When TaZn3(0001) surface [P63/mmc] (film thickness 20.0 Å) is calculated with r²SCAN, the computed energy band gap is 0.00 eV. When IrNiAg5 [Cm] is calculated with vdW-DF-C09, the near-Fermi-level density of states (DOS, window half-width ≈ 0.4 eV) is 0.814 states/eV per atom. We ran PBEsol+DMFT on Co substituting for Rh in Mg2RhAl3 [R-3m] (1 out of 4) and found that its largest long-lived d-shell local moment in the paramagnetic state is 0.136 μ_B and its maximum instantaneous local moment of a d shell is 1.322 μ_B. We ran GGA-PBEsol on a slab model of the (10-11) surface of IrRh2In4 (film thickness ~8 Å, plane indexed on the ordered lattice, Ga replacing the outermost In atoms) and found that its near-Fermi-level density of states (DOS, window half-width ≈ 0.2 eV) is 0.516 states/eV per atom. We ran r²SCAN on CdSnAsSb [Cm] and found that its B_0 is 44 GPa. We ran HSE on VGa3(100) surface [I4/mmm] (film thickness 3.7 Å) and found that its computed energy band gap is 0.00 eV. We ran r²SCAN on RuRh2Pd(10-10) surface [R-3m] (film thickness 7.7 Å) and found that its vacuum work function is 4.78 eV. We ran HSE on the (100) surface of Nb8Ni [I4/mmm] (14.3 Å film) and found that its near-Fermi-level density of states (DOS, window half-width ≈ 0.2 eV) is 0.815 states/eV per atom. When Cd3S2Se(10-10) surface [P63mc] (film thickness 3.6 Å) is calculated with HLE16, the valence band maximum below the vacuum level is 7.00 eV. We ran mBEEF on IrPdSi2(010) surface [P21/m] (film thickness 7.0 Å) and found that its vacuum work function is 4.97 eV. We ran PET-OMat-S (machine-learned potential) on YHf2Rh3 [P4/mmm] and found that its cell volume per atom is 18.5 Å3/atom. When NbAl8 [R3m] (well-separated dopants) is calculated with GGA-PBEsol, the near-Fermi-level density of states (DOS, window half-width ≈ 0.4 eV) is 0.438 states/eV per atom.